First-principles data

hybrid organosilica glass (SiCOH) with CH2 substituted for one in four bridging oxygens (simulation cell Si32C16O48H32), reaction Si-C + HBr → Si-Br + H-C of one molecule with one Si-C bond, one site picked for a low-lying TS, d(Si–C) = 1.87 Å, attacked Si bound to 2 O + 2 C, leaving C to 2 H + 2 Si, ∠Si–C–X = 108°, 108°, 120° by transition-state theory on r²SCAN+rVV10 (remark: not checked against measurements; the glass is a bond-switching model; may be several orders of magnitude too high; rough, as the saddle's unstable mode wasn't resolved; no tunnelling or back reaction) -> log₁₀ k (k in s⁻¹, from the reactant complex, 25 °C) -7.6, log10(r/s⁻¹) for the per-bond rate r at 25 °C and an equilibrium gas pressure of 1 bar -12.8
amorphous Ga-Zn oxide (Ga:Zn = 5:1), H atom (of a hydroxyl; nearest O at 0.974 and 2.02 Å; its O has Ga at 1.96 Å (which has 5 O), Ga at 1.97 Å (5 O)) at interstitial H (charge -1; as a hydroxyl; nearest metals Ga at 2.4 Å, Ga at 2.5 Å, Ga at 2.5 Å, Ga at 2.7 Å and Ga at 2.9 Å) by DFT-r2SCAN (remark: such values missed their lab check, which had only other elements; a learned potential made the glass; metals trap two of the electrons; includes a lasting rearrangement of the glass) -> C_Q (e²qQ/h) of ²H 0.262 MHz, asymmetry η_Q of the quadrupole coupling tensor 0.04
near-interface V_O–H complex for Hf0.5Zr0.5O2/SiO2 on Si(001), 0.1 Å into amorphous Hf0.5Zr0.5O2 from interface 2 = first SiO2/Hf0.5Zr0.5O2 boundary by HISS (remark: one site in one model; the passivant doesn't stay bonded at the defect; includes a wider rearrangement of the stack; its depth differs with its charge; not checked against measurements) -> E_bind of H (isolated-atom reference, positive = stable against loss of the atom), same charge 0 with and without the atom 1.54 eV, E_bind of H (isolated-atom reference, positive = stable against loss of the atom), same charge -1 with and without the atom 1.66 eV
gas-phase abstraction Si(CH3)3(N(CH3)2) + NH2 → Si(CH3)3(N(CH2)(CH3)) + NH3 by PW6B95-D3(BJ)//ωB97X-D3(BJ) -> heat of reaction ΔH at 298 K -72.7 kJ mol⁻¹
a single In adatom on monolayer 1T-PtSe2, unreacted with the surface by rev-vdW-DF2 (remark: the same calculation in r2SCAN+rVV10 missed its lab check) -> adatom binding energy E_b, free-atom reference (positive = bound) 1.82 eV
monoclinic HfO2, W-for-Hf substitution adjacent to a Hf vacancy, net spin moment: 1 μB for charge +1, 0 μB for charge 0, metastable defect configuration for charge 0 by DD-r²SCAN (remark: one charge is never the lowest (negative U); the host also self-traps holes; such barriers missed their lab check, and real ones can be far lower) -> activation barrier for capture of a hole at charge 0, Marcus model 0.05 eV
the reaction SiFCH3* → SiCH3* + F* on Si-terminated ZrSi2(021) (axes c < a < b) by rev-vdW-DF2 (remark: this method missed its lab check; the barrier may be too low, as DFT didn't follow the whole path) -> activation energy (E_a) relative to the adsorbed reactant state 0.48 eV
reaction Al(C2H5)3F* + RuF4* → Al(C2H5)2F* + Ru(C2H5)F4* on the Al/Ru-terminated RuAl(110) surface by harmonic transition-state theory on RPBE//rev-vdW-DF2 (remark: a bond is so stretched that an adsorbate may be little more than its pieces; the barrier may be far too high, as the path may not begin at the reactant's lowest pose; the path's real top is probably higher; only an estimate, as no saddle converged; further bonds break past the saddle) -> log10 of the forward rate coefficient in s⁻¹ per surface site at 200 °C, for unit coverages of the reactants -7.5, log10 of the forward rate coefficient in s⁻¹ per surface site at 300 °C, for unit coverages of the reactants -3.7, log10 of the forward rate coefficient in s⁻¹ per surface site at 400 °C, for unit coverages of the reactants -1.1